Computed values

Q: What does rev-vdW-DF2//r2SCAN+rVV10 give for an inhibitor layer of butanoic acid (bound by nPrCOOH + NH2* → C4H7O2* + NH3) on a-Si3N4 surface bearing 4.3 NH2 groups and 4.3 NH groups per nm² (lateral cell area: 1.16 nm²) (remark: r2SCAN+rVV10 missed its lab check on layers' densities and losses; one patch of a glass that a learned potential made; the slab has a lower form)?
A: The differential reaction energy per molecule between coverages of 0 and 0.9 nm⁻² is -0.82 eV, the differential reaction energy per molecule between coverages of 0.9 and 1.7 nm⁻² is -0.61 eV, the differential reaction energy per molecule between coverages of 1.7 and 2.6 nm⁻² is -0.60 eV, the differential reaction energy per molecule between coverages of 2.6 and 3.4 nm⁻² is -0.48 eV and the differential reaction energy per molecule between coverages of 3.4 and 4.3 nm⁻² is -0.49 eV.

Task: estimate the optB88-vdW//rev-vdW-DF2 result for Mo(OH)F4* → MoOF4* + H* on Mo(110) (remark: the same calculation in rev-vdW-DF2 missed its lab check).
Answer: forward activation barrier from the adsorbed reactant 0.98 eV

Task: estimate the rev-vdW-DF2 result for SiH2I(ads) → SiHI(ads) + H(ads) on Si-terminated tetragonal MoSi2(112) (remark: not checked against measurements).
Answer: reaction energy E_rxn, non-interacting separate adsorbates -0.38 eV

Task: estimate the r2SCAN + one-dimensional multiphonon theory with HSE06 coupling result for a vacancy–H defect pair (V_Ga–H_i) in InGaZnO4 (IGZO) [P2/m] (no cation disorder, net spin moment per supercell 1 μB in charge state -1 and 0 μB in charge state -2) (remark: one charge is never the lowest (negative U); depends on where the coupling is taken; such values missed their lab check badly, and real capture can be far faster).
Answer: electron-capture cross section of the -1 charge state at 300 K, direct multiphonon process 3.7e-21 cm²

Task: estimate the r2SCAN result for an unsupported 0.32-nm-thick nanosheet with (001) faces, made of RhSi (rhodium silicide) [Pnma] ([100] transport at 300 K, 4 atomic layers, two Si-terminated surfaces with an as-cut outer Si–Rh interlayer distance of 0.93 Å) (remark: not checked against measurements; the relaxation wasn't fully converged; magnetic here, unlike the bulk, perhaps spuriously; functionals differ widely on its moments).
Answer: ballistic conductance per unit width 2.43 G₀/nm, ballistic conductance normalised to cross-sectional area 0.590 ×10¹⁵ S/m², Sharvin conductance per unit area relative to the bulk value 5.04, bulk-normalized conductivity (CRTA, same τ as bulk) 9.38 and majority-spin fraction of the ballistic conductance 71 %

Q: What does scalar-relativistic MP2 give for an isolated pair of neutral Co and Y atoms (lowest electronic state found, relative to the separate atoms) (remark: not checked against measurements)?
A: The interaction potential at an internuclear distance of 0.35 Å is 4660.2 eV, the interaction potential at an internuclear distance of 0.4 Å is 3239.5 eV, the interaction potential at an internuclear distance of 0.45 Å is 2324.1 eV, the interaction potential at an internuclear distance of 0.5 Å is 1694.8 eV, the interaction potential at an internuclear distance of 0.6 Å is 952.8 eV and the interaction potential at an internuclear distance of 0.7 Å is 530.6 eV.

Q: What does HSE06 on r2SCAN geometries give for a Zn atom (neighbours O at 1.85, 1.94, 1.96 and 2.06 Å; nearest metal Zn at 2.75 Å; 4.87 Å from the defect) at an O vacancy holding one H (charge 0; as H on metal; the missing O was bonded to 2 Ga and 1 Zn; nearest metals Zn at 1.6 Å, Ga at 1.8 Å, Zn at 3.0 Å, Ga at 3.0 Å and Zn at 3.4 Å) in amorphous Ga-Zn oxide (Ga:Zn = 1:2) (remark: not checked against measurements; a learned potential made the glass; the isotropic part lacks core polarization; this form is never the stable one in HSE06)?
A: The isotropic part of the ⁶⁷Zn hyperfine interaction is -5.8 MHz, the ⁶⁷Zn HFC tensor principal value of least magnitude is -5.3 MHz, the principal ⁶⁷Zn hyperfine coupling constant of intermediate magnitude is -5.9 MHz and the principal value of A(⁶⁷Zn) with the largest magnitude is -6.3 MHz.

Q: What does HSE06 give for a substitutional As impurity at the O site in α-quartz silicon dioxide (spin magnetic moments of 0 and 1 μB in charge states +1 and 0, respectively) (remark: the spin is unsure; a lower state was found)?
A: The offset ΔQ of the potential energy curve minima for charge states +1 and 0 is 3.89 amu^½ Å and the ΔR_max between charge states +1 and 0 is 0.31 angstrom.

Q: What does HSE06 give for interstitial F in monoclinic ZrO2 [P21/c] (net spin 2 μB at charge +1 and 1 μB at charge 0, in a metastable form at charge +1) (remark: the same atoms are lower as another defect)?
A: The offset ΔQ of the potential energy curve minima for charge states +1 and 0 is 2.44 amu^½ Å and the ΔR_max between charge states +1 and 0 is 0.14 angstrom.

Task: estimate the scalar-relativistic r2SCAN result for the Co + Br system (two neutral atoms in free space) (lowest unrestricted SCF solution located).
Answer: ⟨S^2⟩ at 2 Å separation 2.02

Task: estimate the LDA result for monoclinic P21/c HfO2 with 3.12% cation-site Sr doping and 1.56% of O sites vacant for charge compensation (film constrained in plane to the (111) net of the polar phase, biaxially strained by +2%, own lowest-energy orientation, alloy modeled by one Hf31SrO63 SQS) (remark: not checked against measurements).
Answer: shortest edge length of the pseudo-cubic unit cell 4.897 angstrom, middle pseudocubic lattice parameter 5.062 angstrom and longest pseudocubic lattice parameter 5.270 angstrom

Q: What does ωB97M-V//r2SCAN+rVV10 give for the reaction Ru(tmm)(CO)3 → Ru(tmm)(CO)2* + CO (Ru(tmm)(CO)3 = tricarbonyl(trimethylenemethane)ruthenium) at a full inhibitor layer of pyridine (bound by pyridine + H* → C5H6N*; 1.4 per nm²), less one molecule per cell, on amorphous TiO2 with 4.1×10¹⁴ OH/cm² (lateral cell area: 1.46 nm²) (remark: not checked against measurements; one patch of a glass that a learned potential made)?
A: The ΔE_rxn (separated reactants → adsorbed products) is 0.14 eV and the overall reaction energy, separated reactants to separated products is 0.44 eV.

Task: estimate the rev-vdW-DF2 result for the reaction Me-amd* + H2O* → HMe-amd* + OH* on Cu(111) (HMe-amd: N,N'-dimethylacetamidine, Me-amd: N,N'-dimethylacetamidinate) (remark: not checked against measurements).
Answer: reaction energy E_rxn, non-interacting separate adsorbates -0.01 eV

Q: What does transition-state theory on RPBE-D3(0) on r2SCAN+rVV10 geometries give for one F atom on free-standing monolayer 1H-MoS2 with O in place of one S of the upper face (remark: not checked against measurements; the atom probably desorbs more easily than it passes; rough, by a factor of ten or more; no tunnelling)?
A: The log10 of the rate of crossing the barrier through the sheet in s⁻¹ (from where it lands from above, 25 °C) is -46.4 and the log10 of the rate of crossing the barrier through the sheet in s⁻¹ (from where it lands from above, 400 °C) is -13.9.

Q: What does transition-state theory on optB88-vdW//r2SCAN+rVV10 give for (1-ethyl-1,4-cyclohexadiene)(ethylbenzene)ruthenium adsorbed on clean W(110) (lateral cell area: 1.13 nm²) (remark: not checked against measurements; crowded by its periodic images; the adsorbed molecule has a nearly broken bond)?
A: The Arrhenius activation energy E_a,des for desorption of the intact molecule, T = 250 °C is 4.70 eV, the log10 of the first-order rate constant for molecular desorption in s⁻¹ at 150 °C is -35.0, the log10 of the first-order rate constant for molecular desorption in s⁻¹ at 250 °C is -24.3, the log10 of the first-order rate constant for molecular desorption in s⁻¹ at 350 °C is -17.0 and the log10 of the first-order rate constant for molecular desorption in s⁻¹ at 450 °C is -11.8.

Q: What does r2SCAN+rVV10 give for a shorted metal-ferroelectric-metal structure of Pca2_1 Hf0.5Zr0.5O2(001) with W(110) as top and bottom electrodes (8 cation planes thick, ordered alloy, bcc W strained to fit the film, abrupt single-domain model, polarization counted from cubic fluorite, with Ta in place of all the outermost cations and 1/2 O added for each outermost cation at its top interface, polarized toward the top interface, planes counted from the interface that the polarization points away from) (remark: not checked against measurements)?
A: The out-of-plane polar cation–anion displacement in cation layer 8 is 0.42 angstrom.

Task: estimate the PBE0-D3(BJ)/SMD//B3LYP-D4 result for the hydrolysis of the Si–O bond of Si(OH)F2-OH in aqueous solution (in neat water with 3 additional explicit waters, associative route) (remark: this method missed its lab check; a lower path may exist).
Answer: ΔG‡(25 °C, largest rise from reactants or any earlier minimum) 66.6 kJ mol⁻¹ and log10(k_Eyring/s⁻¹) per bond at 25 °C in pure water 1.1

Q: What does HSE06 give for O_Se–V_Se complex with both defects in the same Se plane of free-standing monolayer 2H-MoSe2 (remark: such sites, shapes and spins missed their lab check)?
A: The net spin polarization N_↑ − N_↓ in the +1 charge state is 1 μB, the d_NN(O–Mo), q = +1 is 2.00 angstrom, the Bader net charge on oxygen in charge state +1 is -1.10 e, the net spin polarization N_↑ − N_↓ in the 0 charge state is 0.0 μB, the d_NN(O–Mo), q = 0 is 2.02 angstrom and the Bader net charge on oxygen in charge state 0 is -1.10 e.

Q: What does r2SCAN ΔSCF on HSE06 geometries give for an O atom (bonded to 2 Si at 1.69 to 1.70 Å with an angle of 115°; 2.3 Å from the defect's centre; 2.1 Å into the amorphous Si3N4 from the interface) at a Si dangling bond (backed by three N) (charge 0; spin moment 1 μB; 2.3 Å into the amorphous Si3N4 from the interface) in a stack of SiO2 on Si3N4 (model 2) (remark: atoms' shifts narrowly missed their lab check; one small model of the interface; the mean of any spin-split line; includes this model's interface dipole)?
A: The O 1s binding energy shift relative to the average inside the defect-free amorphous SiO2 is -0.75 eV.

Task: estimate the HSE06 result for C replacing one Se atom in isolated 1L puckered GeSe (remark: such sites, shapes and spins missed their lab check).
Answer: net spin polarization N_↑ − N_↓ in the 0 charge state 0.0 μB, d_NN(C–Ge), q = 0 1.80 angstrom, Bader net charge on carbon in charge state 0 -1.36 e, net spin polarization N_↑ − N_↓ in the -1 charge state 1 μB, d_NN(C–Ge), q = -1 1.92 angstrom and Bader net charge on carbon in charge state -1 -1.40 e

Task: estimate the rev-vdW-DF2 result for CH3C(C)CC(CH)CH2* + O* → CH2C(C)CC(CH)CH2* + OH* on Ru(10-15) (remark: not checked against measurements).
Answer: reaction energy E_rxn, non-interacting separate adsorbates 0.01 eV

Q: What does r2SCAN give for Al at the coincidence interface of Rh(111) with Al-terminated α-Al2O3(0001) (1 solute per 0.75 nm², 3:1 surface unit cell match, twist angle 30°, Al2O3 strain -2.2% and -2.2%) (remark: not checked against measurements; an idealized interface, with no sites tried inside the Al2O3; the cell's two interfaces act on each other across the thin layer; the host has moments that may be an artifact)?
A: The free-surface segregation energy of a solute from a substitutional site in bulk Rh to the Rh fracture surface (negative if bound) is -0.32 eV.

Q: What does optB86b-vdW on r2SCAN geometries give for vacancy-assisted Mo migration in ZrB2 (zirconium diboride) [P6/mmm] (Zr-substitutional, in a pair with V_Zr, rich limits at Δμ_i = 0 or zero vacancy formation energy, whichever is reached first, without other compounds) (remark: the same calculation in r2SCAN missed its lab check; may not be converged with the cell's size; diffusion in real samples may be far faster)?
A: The activation energy of diffusion with equilibrium vacancies, Zr-rich is 11.21 eV and the activation energy of diffusion with equilibrium vacancies, B-rich is 8.05 eV.

Q: What does HSE06 give for SH-for-Se substitution in a suspended 2H-WSe2 monolayer (remark: a lower bound, as the guest's own compounds aren't counted; not checked against measurements)?
A: The formation energy when neutral (W-rich, with S from α-S and H from H2 gas) is 0.12 eV and the formation energy when neutral (Se-rich, with S from α-S and H from H2 gas) is 1.10 eV.